Computed values

According to ωB97M-V/SMD//B3LYP-D4, the aqueous cleavage of the Si-Si bond of Si(OH)3-Si(GeH3)3 (a cluster model of SiGe) by HF (3 further explicit waters, etchant at 1 mol/L, associative path) (remark: this method missed its lab check) has a free energy of the pre-reaction complex with respect to the isolated reactants at 25 °C of 16.6 kJ/mol, a ΔG at 25 °C from the separated reactants to the first transition state (Si–F bond formation with hydrogen transfer) of 51.6 kJ/mol, a Gibbs free energy at 25 °C of adduct intermediate Int1 referenced to the infinitely separated reactants of 33.4 kJ/mol, a Gibbs energy change from the separated reactants to transition state 2 (Si–Si bond scission) at 25 °C of 58.7 kJ/mol, a free energy of intermediate 2, with the bond cleaved and a new group on the centre, relative to the isolated reactants at 25 °C of 38.7 kJ/mol and a TS3 Gibbs energy vs. free reactants (3 H transfers, 25 °C) of 49.9 kJ/mol. According to RPBE-D3//r2SCAN+rVV10, MoCl₅ on non-crystalline HfO₂ with 6.7 F per nm² (undissociated, 0.84 molecules/nm²) (remark: not checked against measurements; partly dissociated, with a bond stretched by over 18%; one small patch, and a learned potential made the glass; the surface is metastable, as it has a lower form; a bond of the surface opens) has an electronic adsorption energy ΔE_ads, exothermic negative of -1.23 eV. According to harmonic transition-state theory on RPBE//rev-vdW-DF2, CO* → C* + O* on the Al-terminated (100) surface of NiAl has a decadic logarithm of the forward rate coefficient in s⁻¹ at 200 °C of 8.1, a decadic logarithm of the forward rate coefficient in s⁻¹ at 300 °C of 9.0, a decadic logarithm of the forward rate coefficient in s⁻¹ at 400 °C of 9.6, a log10 of the reverse rate constant in s⁻¹ at 300 °C, per site at unit coverages of -6.6 and a log₁₀ of the surface reaction probability per collision from the gas phase at 300 °C of 0.0. At the optB88-vdW//rev-vdW-DF2 level, the surface reaction Si₂H₆(ads) → 2 SiH₃(ads) on Co/Si-terminated CoSi(100) with 3.4 CO per nm² coadsorbed (slab area 1.17 × 10⁻¹⁴ cm² per cell) (remark: the same calculation in rev-vdW-DF2 missed its lab check on clean surfaces' barriers; it may split as it lands) shows an Ea from the adsorbed reactant of 0.53 eV. According to r²SCAN, the Mn-Mn pair (Mn on Rh's site) in elemental rhodium (Rh) [Fm3̄m] (108-site supercell, pair separation 2.71 Å, ideal site separation 2.69 Å, 4 common host neighbors, antiparallel spins) has a relaxation volume difference ΔΩ_rel (pair minus sum of isolated defects) of 0.0 Å3, a maximum host-atom displacement of 0.01 angstrom, a Mn Bader charge of 0.85 e, a d_min(Mn-Rh) of 2.68 angstrom and an off-center displacement of Mn of 0.01 angstrom. According to r²SCAN, the Ga_Al defect in aluminium (Al) [Fm3̄m] has a Ga site moment, m(Ga) of 0 Bohr magnetons and a d_min(Ga-Al) of 2.83 angstrom. At the r²SCAN level, an In atom (bonded to 5 O and 1 H; to 6 O without the defect; 2.04 Å from the defect) at an O vacancy holding one H (charge +1; as H on metal; the missing O was bonded to 4 In; nearest metals In at 2.1 Å, In at 2.2 Å, In at 2.6 Å, In at 2.6 Å and In at 3.7 Å) in a-InGaZnO (In:Ga:Zn = 3:1:1) (remark: such values missed their lab check, which had only other elements; a learned potential made the glass) shows a C_Q (e²qQ/h) of ¹¹⁵In of 156 MHz and an EFG asymmetry parameter η of 0.14. At the harmonic transition-state theory on rev-vdW-DF2 level, RuCl₂(CO)₃* dissociation to RuCl(CO)₃* + Cl* on O/Ru(0001) with 7.9 O atoms/nm² (slab area 1.02 × 10⁻¹⁴ cm² per cell) (remark: this method missed its lab check on clean surfaces' barriers; the barrier may be too high, as the path starts above the reactants' lowest state; may be too fast, as any rise to the separated fragments isn't counted) shows a decadic logarithm of the forward rate coefficient in s⁻¹ at 200 °C of 4.4, a decadic logarithm of the forward rate coefficient in s⁻¹ at 300 °C of 5.8, a decadic logarithm of the forward rate coefficient in s⁻¹ at 400 °C of 6.8 and a log10 of the probability of reaction per impinging gas molecule at 300 °C, provided the layer does not block it of 0.0. At the HSE06+rVV10 on r2SCAN+rVV10 geometries level, one Re atom on free-standing monolayer 1T-PtS2 with two S vacancies, one in each face and as close as they can be (where it lands, in a periodic sheet of 46 atoms) shows a highest occupied molecular orbital (HOMO) energy with respect to the vacuum on the atom's side of the sheet of -6.08 eV and an E_LUMO − E_vac (atom side) of -4.67 eV. At the ωB97M(2) with measured sublimation enthalpies level, the reaction 6 AlH3(N(CH3)3)(g) + 2 WOF4(g) → W(s) + WO2F2(g) + 6 AlF(g) + 6 N(CH3)3(g) + 9 H2(g) (remark: the same calculation in ωB97M-V missed its lab check) shows an enthalpy of reaction at 298 K of 4.13 eV. According to LC-ωPBE-D3(BJ)/SMD//B3LYP-D4 with no outer waters, the aqueous equilibrium [In(H3SiO4)(H2O)5]²⁺ + H3SiO4⁻ ⇌ [In(H3SiO4)2(H2O)5]⁺ (ligand, in any protonation state: silicate) (remark: the same calculation in ωB97M-V/SMD missed its lab check; the method's mean absolute error on like measurements is 10.4 log units) has a log K for binding at 25 °C of 9.7. At the HISS level, N on the O site near the interface of SiO₂ on Si₃N₄ (a-SiO₂ side, 0.3 Å from interface 2, site with 2 Si nearest neighbors) (remark: one site in one model; the same calculation in HSE06 missed its lab check) shows a disproportionation energy U_eff for 2 D^q → D^(q+1) + D^(q−1), q = 0 of 1.85 eV. At the harmonic transition-state theory on r2SCAN+rVV10//rev-vdW-DF2 level, scission of surface-bound SiH₃SiHSiH₃ into surface-bound SiH₃SiH and SiH₃ on the Si/Ti termination of Ti₅Si₃(0001) (remark: the same calculation in rev-vdW-DF2 missed its lab check on barriers; run without spin, with rev-vdW-DF2's change with spin added; the program warned about an electronic state; the barrier may be far too high, as the top wasn't joined to the reactant; no saddle, as the path falls straight to the products) shows a decadic logarithm of the forward rate coefficient in s⁻¹ at 200 °C of 8.7, a decadic logarithm of the forward rate coefficient in s⁻¹ at 300 °C of 9.4, a decadic logarithm of the forward rate coefficient in s⁻¹ at 400 °C of 9.9 and a log10 of the reverse rate constant in s⁻¹ at 300 °C, per site at unit coverages of -0.9. At the B3LYP-D4/C-PCM with no outer waters level, [Pd(NO₃)₂(H₂O)₂] dissolved in water (square planar, singlet, ligand bound by 2 O; ligand, in any protonation state: nitrate) shows a highest ν_harm of 3741 1/cm. According to HSE06-D3(BJ)//r2SCAN+rVV10, the reaction Ti* + CH3COOH(g) → Ti(CH3COO)* + H* (on O) at a top Ti atom (originally bonded to 5 O) on pristine anatase TiO₂(101) (periodic surface cell, 1.55 nm² in area) (remark: not checked against measurements) has a reaction energy ΔE for taking up the ligand of -1.34 eV. At the r²SCAN level, an In atom (bonded to 4 O and 1 H; to 5 O without the defect; 1.87 Å from the defect) at interstitial H (charge -1; as H on metal; nearest metals Zn at 1.6 Å, In at 1.9 Å, Zn at 2.7 Å, Zn at 3.0 Å and Zn at 3.1 Å) in amorphous indium-zinc oxide (1:3 In:Zn) (remark: such values missed their lab check, which had only other elements; a learned potential made the glass; usually not the lowest form at this charge) shows a C_Q (e²qQ/h) of ¹¹⁵In of -50 MHz and an EFG asymmetry parameter η of 0.85. At the r2SCAN+rVV10 level, La–Sc co-doped polar o-phase ZrO₂ (Pca2_1) with La on 3.12% and Sc on 3.12% of cation sites, compensated by vacancies on 1.56% of O sites (fully relaxed, one Zr₃₀LaScO₆₃ SQS, uniform switching through the tetragonal P4_2/nmc structure) shows a mean anion displacement between the two polarization states, relative to the cations of 0.529 angstrom and an effective anion charge averaged over the switching path of -1.97 e. At the BEEF-vdW on rescaled rev-vdW-DF2 geometries level, C substituting for one Ti atom at a depth of 3.1 Å in Si/Ti-terminated TiSi(210) (lattice constants b < c < a, C shifts off the site in the relaxed structure) (remark: the same calculation in rev-vdW-DF2 missed its lab check on pure metals) shows a ΔE_sub for C replacing Ti, with μ(C) = E(CH₄, gas) − 2 E(H₂, gas) and μ(Ti) = E(solid Ti) per atom of 5.43 eV and a solute segregation energy (zero at the corresponding site 5.1 Å deep, negative where this site is more stable) of -0.32 eV. At the r2SCAN+rVV10 level, Pca2₁ ZrO₂ with Y on 6.25% and Nb on 6.25% of the cation sites ((001)-oriented film at +2% epitaxial strain, biaxial, one Zr₂₈Y₂Nb₂O₆₄ special quasirandom structure, uniform switching through the t-phase) (remark: not checked against measurements; the path passes a structure below both polar states; the band's highest image may be no saddle; the tetragonal structure is no minimum here, so the path may pass by others) shows a polarization reversal barrier of 23.4 meV per formula unit. At the r²SCAN level, an O atom (bonded to 1 In and 2 Ga at 1.84 to 2.15 Å) in amorphous indium-gallium oxide (1:1 In:Ga) (pristine, quenched model 5) (remark: such values missed their lab check; a learned potential made the glass) shows a nuclear quadrupole coupling constant C_Q of ¹⁷O of 5.23 MHz and an EFG asymmetry parameter η of 0.30. According to r2SCAN ΔSCF, an O atom (bonded to 4 Hf at 2.09 to 2.48 Å; 2.5 Å from the defect's centre; 4.2 Å into the monoclinic HfO2(010) from the electrode's outer plane) at an O vacancy (4.4 Å into the monoclinic HfO2(010) from the electrode's outer plane) in a stack of TiN(001)/monoclinic HfO₂(010)/TiN(001) capacitor (remark: atoms' shifts narrowly missed their lab check; one small model of the interface; the stack has a lower, rebuilt form; the oxide's binding energies are probably too high) has an O 1s XPS peak position in binding energy (EF = 0, calibrated to one measured peak) of 531.63 eV. According to harmonic transition-state theory on RPBE//rev-vdW-DF2, H elimination from adsorbed cyclo[CH₂CH₂CH₂CH₂CH₂CH₂] to cyclo[CH₂CH₂CH₂CH₂CH₂CH]* and H* on the C54-TiSi₂(131) surface terminated by both Si and Ti (axes a < b < c) has a decadic logarithm of the forward rate coefficient in s⁻¹ at 200 °C of 1.4, a decadic logarithm of the forward rate coefficient in s⁻¹ at 300 °C of 3.3, a decadic logarithm of the forward rate coefficient in s⁻¹ at 400 °C of 4.7, a log10 of the reverse rate constant in s⁻¹ at 300 °C, per site at unit coverages of 7.1 and a log₁₀ of the surface reaction probability per collision from the gas phase at 300 °C of -13.4. At the GGA-PBEsol level, a-Ru₇₂Si₁₈O₁₀ (melted and then quenched) (remark: its elements have begun to separate, so it may depend on the cell's size; a learned potential made the glass) shows a density of states at the Fermi level of 0.81 states/(eV atom). According to HSE06 ΔSCF on r2SCAN geometries, an O atom (neighbours Ga at 1.83 Å (which has 4 O), Zn at 1.90 Å (4 O), Zn at 2.09 Å (3 O); 2.58 Å from the defect) at an O vacancy with one H 2.1 Å away (charge -1; as H on metal; the missing O was bonded to 1 Ga and 2 Zn; the metals nearest to the vacant site are Ga at 1.4 Å, Zn at 1.7 Å, Zn at 1.7 Å, Zn at 2.9 Å and Ga at 3.2 Å) in amorphous Ga-Zn oxide (Ga:Zn = 1:5) (remark: not checked against measurements; a learned potential made the glass; metals trap two of the electrons, and in HSE06 such forms are almost never as stable as charge +1; without the cell's charged background, about 0.2 eV higher per unit of positive charge) has an EB(O 1s) − ⟨EB(O 1s, defect-free film)⟩ of -0.62 eV. According to rev-vdW-DF2, the reaction Sc(N(CH3)2)3* → Sc(CH3NCH2)(N(CH3)2)2* + H* on Al/Sc-terminated Al3Sc(111) precovered with 6.9 CH3 per nm² (slab area 2.03 × 10⁻¹⁴ cm² per cell) (remark: this method missed its lab check on clean surfaces' barriers) has an Ea from the adsorbed reactant of 1.29 eV and a transition-state energy relative to the gas-phase reactant of 0.08 eV. According to HSE06 ΔSCF, an N atom (bonded to 4 Ga at 1.86 to 1.95 Å; 1.9 Å from the defect's centre; 1.6 Å into the GaN from the interface at the Ga face (0001) of GaN) at a Ga dangling bond (backed by three N) (charge +1; 1.1 Å into the GaN from the interface at the Ga face (0001) of GaN) in a stack of SiO₂/GaN (polar faces) (remark: atoms' shifts narrowly missed their lab check; one small model of the interface) has a N 1s binding energy shift referenced to the average in the interior of defect-free GaN of 0.51 eV. According to DD-PBE0 on HSE06 geometries, Oᵢ-Oᵢ in hexagonal lanthanum sesquioxide [P3̄m1] (charge -1, spin 1/2, about C1 symmetry, nucleus: O with 1 O at 1.44 Å and 4 La at 2.47 to 3.11 Å, part of the defect, 4.31 Å from the atom with the most spin) (remark: this charge is never the stable one) has an isotropic hyperfine interaction with the oxygen-17 nucleus of -0.25 MHz, an A_dip(¹⁷O) (A∥ = A_iso + 2A_dip) of 0.18 MHz, an electric quadrupole interaction constant eQV_zz/h of O-17 of -17.8 MHz and a Voronoi spin population of the atom of 0.001 electrons. At the HSE level, an As vacancy near the interface of HfO2 on GaAs(110) (3.1 Å into the GaAs from interface 1, the upper (110) face of GaAs against HfO2, at a site bonded to 4 Ga) (remark: one site in one model; the defect moves or rebonds away from this site; this method missed its lab check; includes rebonding) shows a configuration-coordinate difference ΔQ between the +1 and -1 charge states of 13.7 amu^½ Å. At the HSE level, a Si dangling bond (backed by three Si, a centre of the Pb family) with added NH2 near the interface of SiO2 on Si0.75Ge0.25(110) strained to Si (0.8 Å into the Si0.75Ge0.25 from interface 2) (remark: one site in one model; the site was built around H, so may be tight; a lower structure may be missing; its depth differs with its charge; not checked against measurements) shows an energy of the passivation reaction with N₂ and H₂ molecules as atom reservoirs, Fermi level at the mid-gap of Si₀.₇₅Ge₀.₂₅, exothermic < 0 of -1.76 eV and a reaction energy of passivation by NH₃ with 1/2 H₂ released (negative if exothermic), EF at mid-gap of Si₀.₇₅Ge₀.₂₅ of -0.64 eV. At the PBEsol on HSE06 geometries level, Ge_Y-N_O in cubic yttrium sesquioxide [Ia3̄] (q = -1, S = 1/2, 6-fold coordinated Y site with a mean O–Y distance of 2.28 Å, approximate C1 symmetry) (remark: this charge is never the stable one) shows a N↑ − N↓ summed over all Ge atoms of 0.42 electrons, a N↑ − N↓ summed over all N atoms of 0.16 electrons, a N↑ − N↓ summed over all O atoms of 0.36 electrons and a N↑ − N↓ summed over all Y atoms of 0.07 electrons. According to PBEsol + non-self-consistent spin-orbit coupling on rescaled r2SCAN geometries, a free-standing 0.48 nm thick (110) film of zirconium disilicide (ZrSi₂) [Cmcm] ([11̄0] transport at 300 K, 8-atomic-layer slab with two Si-terminated surfaces, each cleaved 0.37 Å above the underlying Si layer) (remark: not checked against measurements; partly reconstructed from the ideal cut) has a ballistic conductance per unit width of 1.76 G₀/nm, a specific ballistic conductance Gb/A of 0.288 ×10¹⁵ S/m², a ballistic conductance per unit area relative to bulk of 1.19 and a bulk-normalized conductivity (CRTA, same τ as bulk) of 1.15. At the r2SCAN molecular dynamics level, a recoiling Si atom in carborundum (SiC) [P6₃mc] (4H polytype, PKA on one of the inequivalent sites, coordinated by 4 C, 192-atom supercell at 0 K, recoil direction about 3° from [0001̄] and 68° from the direction to a bonded neighbor, impact parameter 0.2 Å with the C atom 3.1 Å ahead) shows a maximum displacement of the primary knock-on atom after a recoil of 81 eV of 3.42 angstrom and a maximum displacement of the primary knock-on atom after a recoil of 88.7 eV of 6.10 angstrom.